CuAgCl<sub>2</sub> in P-4m2, tetragonal (external pressure of 4 GPa) was studied in DFT-PBEsol, where its calculated band gap equals 0.32 eV.
GeC (germanium carbide) in P3m1, trigonal was studied in r2SCAN+D3(BJ), where its calculated band gap equals 2.37 eV.
In2GaAlN4 in Pm was studied in DFT-PBE, where its calculated band gap equals 0.57 eV.
Within DFT (LDA), Ru (ruthenium metal) (under biaxial strain of +0.5% in the (0001) plane) is found to have a calculated band gap of 0.00 eV. Experiment gives unstrained Ru (hexagonal, P63/mmc) a band gap of 0 eV (a metal, no gap).
ordered Ge<sub>0.75</sub>Si<sub>0.25</sub> in P3m1, trigonal (biaxially strained by +1.5% in the (0001) plane, cell otherwise fixed) was studied in PBE0, where its calculated band gap equals 1.29 eV.
Within HSEsol, ordered HgSe<sub>0.5</sub>Te<sub>0.5</sub> in P3m1, trigonal is found to have a calculated band gap of 0.00 eV.
A sheet of WSeS (+0.75% uniaxial strain along a shortest lattice vector) was studied in LAK, where its calculated band gap equals 1.81 eV.
Within DFT-r2SCAN, ZrSiC<sub>2</sub> in P3m1, trigonal (+1% [1-100] uniaxial strain) is found to have a calculated band gap of 1.01 eV.
Within HSE06@PBE, ordered Ge<sub>0.25</sub>Si<sub>0.75</sub>O<sub>2</sub> in Cmmm, orthorhombic ([010], [001] shear strain component = +3.38%) is found to have a calculated band gap of 5.90 eV.
An ultrathin sheet of SnTe (tin monotelluride) was studied in DFT-HSE06, where its calculated band gap equals 0.84 eV.
Within PBEsol+D3, CdZnAsI in R3m, rhombohedral (remark: doubtful: so small a gap may close between the k-points) is found to have a calculated band gap of 0.02 eV.
Within BLYP, an ultrathin sheet of ordered ZrSSe<sub>0.5</sub>Te<sub>0.5</sub> (ε<sub>biax</sub> = +3% in plane) is found to have a calculated band gap of 0.41 eV.
Ti<sub>2</sub>CN in R-3m, rhombohedral was studied in AM05, where its calculated band gap equals 0.00 eV.
An ultrathin sheet of Bi<sub>3</sub>SbTe<sub>6</sub> (+0.5% uniaxial strain along the shortest lattice vector) was studied in HSE06@PBE, where its calculated band gap equals 1.24 eV.
ZnO in F-43m was studied in PBEsol+D3(BJ), where its calculated band gap equals 0.85 eV. As measured, ZnO (F-43m) has a band gap of 3.27 eV (zinc blende).
Within BLYP, TiNi2Al in Fm-3m is found to have a calculated band gap of 0.00 eV. As measured, it has a band gap of 0 eV (Heusler, a metal, no gap).